{"formula": "spinel ZnFe2O4", "xc": "B3LYP", "a-axis lattice constant [Å]": 8.513, "observed": "a = 8.42 Å (spinel, synthetic)"}
{"formula": "tetragonal Ca2FeSbO6", "sg": "I4/m, #87", "xc": "r2SCAN with spin–orbit coupling", "magnetocrystalline anisotropy coefficient [MJ/m³]": -0.23, "magnetocrystalline anisotropy energy [meV per magnetic atom]": -0.17}
{"formula": "CaV2O6", "sg": "C2/m", "case": "Mo on V's site, in the growth that favours it most", "xc": "r2SCAN with HSE06 band edges", "remark": "further charges may be stable", "formation energy (charge +1, Fermi level at VBM) [eV]": -2.25, "formation energy (charge 0, Fermi level at VBM) [eV]": 1.14}
{"formula": "PdGeS3", "sg": "C2/m", "xc": "r2SCAN with spin–orbit coupling", "remark": "The undoped crystal's own electrons and holes change the coefficient by 10 μV/K or more up to 10¹⁸ per cm³ at 900 K, and the second set's often at heavier doping and lower temperature too. Those values hang on the gap, and on giving electrons and holes the same relaxation time. r2SCAN usually makes a gap too narrow. HSE06 gives these bands a gap of 2.22 eV", "thermoelectric power of the undoped crystal along its lowest-resistivity direction at 600 K [uV/K]": -881, "undoped Seebeck coefficient along the second-best conducting direction at 600 K [uV/K]": -618}
{"formula": "TmAcWO6", "sg": "P312", "case": "Nb on W's site, in the growth that favours it most", "xc": "r2SCAN with HSE06 band edges", "formation energy (charge 0, Fermi level at VBM) [eV]": 1.61, "formation energy (charge -1, Fermi level at VBM) [eV]": 2.70}
{"formula": "monoclinic TlIrBr6", "sg": "C2/m, #12", "xc": "r2SCAN+rVV10", "EFG tensor eigenvalue V_zz for Ir [×10²¹ V/m²]": 13.5, "EFG asymmetry (Ir)": 0.29, "magnitude of C_Q(Ir) [MHz]": 267, "highest ν_NQR(Ir) [MHz]": 135}
{"formula": "tetragonal BaCa2MgNi", "sg": "P4/mmm, #123", "xc": "r2SCAN", "magnitude of C_Q(Ca) [MHz]": 4.09, "highest ν_NQR(Ca) [MHz]": 0.877}
{"formula": "hexagonal LiPd", "sg": "P-6m2, #187", "xc": "r2SCAN", "daylight transmittance of a 10 nm film [%]": 34}